PET-OMAD-S (machine-learned potential) run on In2PtY6 [No. 189], Ta substitutional on Y (14-fold site), substitution level 1/18 finished: substitution energy = 1.35 eV
LDA run on Pb2SnS2Se [Pm], Br substituting for S (site 4 of 4), 1 in 8 (remark: doubtful: it includes the strain energy of another functional's geometry) finished: substitution energy = -0.08 eV
r2SCAN run on Sr2Cu2SSeF2 [P4mm], Mn substituting for Cu, 1 in 8 finished: substitution energy = 0.53 eV
AM05 run on lithium niobite [No. 194], Ag substitutional on Nb, substitution level 1/8 (remark: doubtful: it includes the strain energy of another functional's geometry) finished: substitution energy = 6.40 eV
vdW-DF-cx run on dinickel germanide [No. 194], Pt substitutional on Ni (14-fold site), substitution level 1/24 (remark: doubtful: it includes the strain energy of another functional's geometry) finished: substitution energy = 0.11 eV
HSE06 run on GeSi7C7Sn [No. 156], In substitutional on Si (site 4 of 7), substitution level 1/21 finished: substitution energy = 0.06 eV
r2SCAN+SOC run on RhNb4Ti4 [No. 139], vanadium substitutional on Nb, substitution level 1/12 (remark: doubtful: it includes the strain energy of another functional's geometry) finished: substitution energy = 0.11 eV
r2SCAN run on Al5Ga3As4Sb4 [No. 160], S substitutional on Sb (site 4 of 4), substitution level 1/12 (remark: doubtful) finished: substitution energy = -0.55 eV
r2SCAN run on antiperovskite SnSr3O, S substitutional on O, substitution level 1/7 (remark: doubtful) finished: substitution energy = 2.30 eV
r2SCAN run on UNa4O5 [No. 87], vanadium substitutional on U, substitution level 1/4 finished: substitution energy = 6.15 eV
MS1 run on double perovskite Sr2AlTaO6 [Fm-3m], Mn substituting for Ta, 1 in 4 (remark: doubtful: it includes the strain energy of another functional's geometry) finished: substitution energy = 5.53 eV
HSE06 run on Ni2La2GeSi [No. 99], Ga substitutional on Si, substitution level 1/4 finished: substitution energy = 0.44 eV
r2SCAN run on Sn3TiS4Te4 [No. 12], Cl substitutional on S, substitution level 1/12 finished: substitution energy = -1.00 eV
TM run on Al2Ga5InN8 [No. 115], P substitutional on N (next to 1 Al and 3 Ga), substitution level 1/16 (remark: doubtful: it includes the strain energy of another functional's geometry) finished: substitution energy = 1.96 eV
HSE06 run on CoRu5MoW [No. 38], Ga substitutional on Co, substitution level 1/4 finished: substitution energy = -1.41 eV
HSE06 run on Cu4InSb [F-43m], Cd substituting for Sb, 1 in 4 (remark: doubtful: it includes the strain energy of another functional's geometry) finished: substitution energy = -0.86 eV
PET-OMat-S (machine-learned potential) run on body-centered cubic sodium, substitutional Zr impurity, substitution level 1/32 finished: substitution energy = 3.00 eV
r2SCAN+SOC run on pentaniobium trisilicide [No. 69], Ti substitutional on Nb (11-fold site), substitution level 1/20 (remark: doubtful: it includes the strain energy of another functional's geometry) finished: substitution energy = -0.25 eV
PBEsol run on gallium(III) sulfide, Zn substitutional on Ga (6-fold site) in a sheet, substitution level 1/16 finished: substitution energy = 1.29 eV
MACE-MPA-0 (machine-learned potential) run on Ti2Pt2NiCuAl2 [P-4m2], Ag substituting for Ni, 1 in 4 finished: substitution energy = 1.03 eV
PBEsol+D3 run on chalcopyrite silver indium selenide, Bi substitutional on Ag, substitution level 1/8 (remark: doubtful: it includes the strain energy of another functional's geometry) finished: substitution energy = 1.88 eV
PBEsol run on orthorhombic BTO, Gd substitutional on Ti, substitution level 1/8 finished: substitution energy = 2.44 eV
r2SCAN+D3(BJ) run on ZnSn2Mg3O6 [No. 6], N substitutional on O (next to 1 Mg and 3 Sn), substitution level 1/24 finished: substitution energy = 4.18 eV
PBEsol run on Zn3Si3WO12 [R3], Ga substituting for Zn, 1 in 6 finished: substitution energy = 1.07 eV
r2SCAN+rVV10 run on CuSiO3 [Pmma], Mg substituting for Si, 1 in 8 (remark: not the ground state) finished: substitution energy = 3.60 eV
r2SCAN run on TiHfP [No. 157], Mn substitutional on Hf, substitution level 1/9 finished: substitution energy = 1.60 eV
r2SCAN+rVV10 run on AlGaCaS4 [No. 15], Co substitutional on Ga, substitution level 1/6 (remark: doubtful: it includes the strain energy of another functional's geometry) finished: substitution energy = 1.83 eV
PBEsol run on ZnCd3Se4 [No. 215], Li substitutional on Zn, substitution level 1/4 finished: substitution energy = 0.12 eV
r2SCAN run on Ir2Ti3Ge3 [No. 189], Al substitutional on Ge, substitution level 1/9 finished: substitution energy = -0.03 eV
HSE06 run on NbZr2Hf2N5 [No. 5], W substitutional on Zr (site 1 of 2), substitution level 1/6 finished: substitution energy = 3.76 eV
HSE06 run on delafossite CuAlO2 [R-3m], Ni substituting for Al, 1 in 7 (remark: doubtful: it includes the strain energy of another functional's geometry) finished: substitution energy = 4.98 eV
WC run on BiPd9Fe2 [No. 123], Au substitutional on Pd (site 2 of 4), substitution level 1/18 (remark: doubtful: it includes the strain energy of another functional's geometry) finished: substitution energy = 0.15 eV